At the DFT-HSE06 level, a (001) slab of orthorhombic Bi2O2S (bismuth oxysulfide) [No. 58] (t_film = 9.5 Å) shows an ionization potential of 5.14 eV.

At the DFT-HSE06 level, a Ge_Ga center (site 3 of 3) in monoclinic HfNi6Ga6 [No. 12] (substitution level 1/12) shows a density of electronic states g(E) within roughly 0.4 eV on either side of the Fermi level of 0.443 states/eV per atom.

According to OFR2, a neutral Sr vacancy in SrPd4Ag [F-43m] (24-atom cell, from the pure elements) (remark: doubtful) has an E_form of 3.98 eV.

At the DFT-r2SCAN level, a H_i (q = 0) center in orthorhombic CsNa2P [No. 59] (32-atom supercell) shows a displacement d_max of the most displaced host atom of 0.196 Å.

At the DFT-r2SCAN level, a Rh_Cu center in hexagonal CuCNS [No. 186] (substitution level 1/8) shows a lattice constant a of 3.757 Å, a lattice parameter c of 11.00 Å, an average nearest-neighbor distance at the doped site of 2.050 Å and a change in cell volume per atom of -0.872 %.

At the r2SCAN+SOC level, a neutral Nb interstitial in NbW3S3Se5 [Pm] (24-atom cell, from the pure elements) (remark: doubtful: it includes the strain energy of another functional's geometry) shows an E_form of 1.08 eV.

According to HSEsol, Sn substituting for As (next to 3 Ga and 1 In) in InGa3N2As2 [Pm] (1 in 8) has a density of electronic states g(E) within roughly 0.4 eV on either side of the Fermi level of 0.097 states/eV per atom.

According to DD-PBE0, Ga substituting for C in SiC2N4 [Pn-3m] (1 in 16) has a theoretical largest spacing between adjacent energy levels near the Fermi level of 3.736 eV, a theoretical E_gap (HOMO-LUMO) of 2.877 eV, a total spin moment per cell of 1 μB and a maximum atom-resolved spin moment of 0.372 μB.

According to DFT-PBEsol, tetragonal Y2RuFeSi2 [No. 115] has a density of electronic states g(E) within roughly 0.4 eV on either side of the Fermi level of 0.858 states/eV per atom.

According to DFT (LDA), a (010) film of IrRhAl4 (around 7 Å in thickness, indices relative to the ordered structure's axes, outermost Al exchanged for Co) (remark: doubtful) has a spin polarization P close to the Fermi level of -60.35 %.

According to DFT (LDA), monoclinic BaSr2IrO6 [No. 12] (remark: doubtful: it includes the strain energy of another functional's geometry) has an energy relative to the composition-weighted average of Ba3IrO6 and Sr3IrO6 in their C2/m forms of 68.22 meV per atom.

At the DFT-PBEsol level, Zr4Ag [I4/m] shows a heat of formation of -0.02 eV/atom.

At the MACE-MPA-0+D3(BJ) (machine-learned potential) level, Ge substituting for C in CuC2N3 [Cmcm] (1 in 12) shows a substitutional energy of 0.83 eV.

According to DFT-PBEsol, a (100) slab of tetragonal CaNiSb2 [No. 129] (t_film = 6.5 Å) has a density of electronic states g(E) within roughly 0.2 eV on either side of the Fermi level of 0.723 states/eV per atom.

At the DFT-r2SCAN level, triclinic MgCd3AsSe2I [No. 1] shows a heat of formation of -0.74 eV/atom.

At the DFT-PBEsol level, SrMg2F6 [P-31m] shows an incompressibility of 71 GPa.

According to DFT-HSE06, a V_Al (q = 0) center (9-fold site) in trigonal Sc3NiAl5 [No. 157] (supercell size: 27 atoms, reference: pure elements) (remark: doubtful: it includes the strain energy of another functional's geometry) has an E_form of 1.79 eV.

At the DFT-r2SCAN level, B substituting for Al (site 3 of 3) in In2GaAl3N6 [Pm] (1 in 6) shows a lattice constant a of 4.496 Å, a b-axis lattice constant of 3.206 Å, a lattice parameter c of 9.721 Å, an average distance from the dopant site to its 4 nearest neighbors of 1.699 Å and a change in cell volume per atom of -3.704 %.

According to MACE-MPA-0 (machine-learned potential), a (100) slab of tetragonal Fe2ZrSi2 [No. 139] (t_film = 5.7 Å) has a specific surface energy of 2.35 J m-2.

According to GAM, a (110) slab of tetragonal TiW2CrN2 [No. 99] (t_film = 4.2 Å) (remark: doubtful: it includes the strain energy of another functional's geometry) has a specific surface energy of 2.18 J m-2.

At the PET-OMat-S (machine-learned potential) level, CePdSb [P63/mmc] shows an incompressibility of 72 GPa.

At the DFT-r2SCAN level, a (110) slab of orthorhombic Cu2O3 (copper(III) oxide) [No. 43] (t_film = 3.7 Å) shows a mean nearest-neighbour (NN) spacing of 1.755 Å, a film thickness (nucleus to nucleus) of 3.308 Å and a separation of the closest pair of atoms of 1.743 Å.

In the lab, InAs (F-43m) shows a band gap of 0.35 eV (zincblende, 300 K). At the DFT-HSE06 level, zinc-blende InAs [F-43m] shows a theoretical largest spacing between adjacent energy levels near the Fermi level of 0.387 eV and a theoretical E_gap (HOMO-LUMO) of 0.387 eV.

At the PBEsol+DMFT level, CrMn2Co [P4/mmm] shows a max. long-lived d moment (PM state) of 2.902 μB and a max. instantaneous d moment of 3.267 μB.

At the r2SCAN+D3(BJ) level, a Ga_Zn center in cubic RuRhZnSn [No. 216] (substitution level 1/8) shows a density of electronic states g(E) within roughly 0.4 eV on either side of the Fermi level of 0.287 states/eV per atom.

According to DFT-PBEsol, a (101) slab of tetragonal Sc5RhIn4 [No. 123] (t_film = 12.5 Å) (remark: doubtful) has a magnetic moment of 0.02 μB per atom.

According to DFT-r2SCAN, a (100) slab of tetragonal ZrNbGa [No. 139] (t_film = 9.6 Å) has a vacuum work function of 3.74 eV.

At the LDA+U level, orthorhombic TiVO4 [No. 26] shows a maximum atom-resolved spin moment of 1.019 μB.

At the DFT-HSE06 level, monoclinic Hf4Ti4Ni3Pd [No. 6] (remark: doubtful: it includes the strain energy of another functional's geometry) shows an energy relative to the composition-weighted average of HfTiNi and HfTiPd in their Pnma forms of 3.716 meV per atom.

According to DFT-r2SCAN, monoclinic Pd2Cu3Ag2 [No. 8] has a density ρ of 10.34 g/cc, a mean nearest-neighbour (NN) spacing of 2.652 Å, a lattice constant a of 8.769 Å, a b-axis lattice constant of 3.759 Å, a lattice parameter c of 6.083 Å and a conventional unit cell angle β of 97.50 deg.

At the DFT-HSE06 level, the (110) surface of B4CO4 [I-4] (16.1 Å film) shows a specific surface energy of 1.16 J m-2.

At the DFT-r2SCAN level, Sn substituting for As (site 1 of 5) in In4Al3P2As5 [Cm] (1 in 15) shows a lattice constant a of 7.200 Å, a b-axis lattice constant of 4.156 Å, a lattice parameter c of 24.02 Å, an average distance from the dopant site to its 4 nearest neighbors of 2.668 Å and a change in cell volume per atom of 1.268 %.